DFT results

Formula  Symmetry  Theory  Result
CsYIn2Br5Cl  P1  PBEsol  density 3.802 g/cm³; mean distance to the nearest neighbour 2.881 Å; lattice constant a 7.968 Å; lattice constant b 7.982 Å; lattice constant c 8.342 Å; mean distance from Cl to its nearest neighbour 2.625 Å
Mg2Zn3Se3TeS  Cm  ωB97X  calculated smallest direct gap 6.823 eV